[rev-vdW-DF2] reaction MoCp(CO)2(NO)* → MoCp(CO)2* + NO* on Mo(321) precovered with 10.8 O per nm², slab cell with a surface area of 1.67 nm² (remark: this method missed its lab check on clean surfaces' barriers; the clean surface's value is doubtful): energy of the transition state less that on the clean surface, both relative to the gas = 3.32 eV
[r²SCAN+rVV10//rev-vdW-DF2] reaction Ir(C2H4)2(Cp)* + O* → Ir(cyclo[CCHCHCHCH])(C2H4)2* + OH* on Ir(111) precovered with 5.0 O per nm², slab cell with a surface area of 1.61 nm² (remark: the same calculation in rev-vdW-DF2 missed its lab check on clean surfaces' barriers; a lower path, on which other bonds change too, may exist; the clean surface was searched harder than the layer; the clean surface's cell may differ in width): energy of the transition state less that on the clean surface, both relative to the gas = 0.25 eV
[RPBE//rev-vdW-DF2] Rh(hfac)(CO)2* → Rh(hfac)(CO)* + CO* on Rh(211) at 5.6 Al per nm² precoverage, 1.78 nm² cell, hfac: hexafluoroacetylacetonate (remark: it binds differently on the clean surface): energy of the transition state less that on the clean surface, both relative to the gas = -1.61 eV
[RPBE//rev-vdW-DF2] the reaction H2O* → OH* + H* on Ru(0001) precovered with 0.6 cymene per nm², 1.59 nm² cell, cymene: p-cymene (remark: the clean surface's cell may differ in width): energy of the transition state less that on the clean surface, both relative to the gas = -0.07 eV